First-principles data

r2SCAN+rVV10 gives Sb_5 on the Ru(0001) surface with θ_H = 1 ML in fcc hollows (lowest flat-lying form) a minimum intra-cluster Sb-Sb bond length of 3.13 angstrom, a minimum distance to surface Ru atoms of 2.59 angstrom, a Q_Bader of the cluster of 1.40 e, a net Hirshfeld spin moment of the cluster of 0.0 μ_B and an E_adh (vs. isolated cluster at its as-adsorbed geometry, positive if bound) of 9.62 eV.